| Formula | Space group | Case | Method | Remark | Result | lab value |
|---|---|---|---|---|---|---|
| Ba₂AlNbO₆ | Fm3̄m | - | SevenNet-l3i5+D3(BJ) (machine-learned potential) | without LO-TO splitting | ω_max(Γ) 750 cm⁻¹ | - |
| PtTe₂O₆F₂ | P3̄ | - | r2SCAN+rVV10 | - | enthalpy of formation -0.96 eV per atom | - |
| Bi₂Te₃ | P3̄m1 | (0001)-plane biaxial strain: +1% | r2SCAN+D3(BJ) | - | average electron effective mass 0.13 m₀ | unstrained Bi2Te3 (tetradymite, R-3m): electron mass 0.58 m_e (density-of-states) |
| CaGeBr₆ | Fm3̄m | - | SOGGA | - | average volume per atom 37.6 A^3/atom | - |
| Cu₂HgSnS₃Se | Cm | - | DFT (LDA) | - | calculated VBM–CBM gap 0.00 eV | - |
| ordered Cd₀.₆₂₅Hg₀.₃₇₅S | P3m1 | P3m1-ordered, unlike-pair fraction 25% | DFT (r2SCAN) | - | median optical excitation energy 5.075 eV | - |
| rhombohedral NaN₃ | - | - | rMS-RPBEl | - | average volume per atom 16.3 A^3/atom | - |
| C14H9I | Pnma | at 1.5 GPa | r2SCAN+D3(BJ) | - | maximum first-shell H–neighbour separation r_max 1.084 Å; (V − V_0)/V_0 -8.463 % | - |